DFT results

fluorinated rutile TiO2(110), with 5.2 terminal F and 5.2 bridging F per nm², surface Ti atom (bonded to 4 O and 2 F, and to O of the adsorbate; 1.5 Å below the adsorbate-free surface's top heavy atom) beside intact adsorbed MeOH, coverage 0.87 per nm² by r²SCAN ΔSCF on r²SCAN+rVV10 geometries (remark: its lab check passed, but had no case like this; one of several forms of this termination; the surface is metastable, as it has a lower form; less sure, as electrons probably drifted into a level that the hole pulls down; less sure for a transition metal in a compound) => ΔBE(Ti 2p3/2) vs. the substrate peak 0.76 eV, final-state (screening) contribution to the Ti 2p3/2 binding energy shift from the substrate line 0.00 eV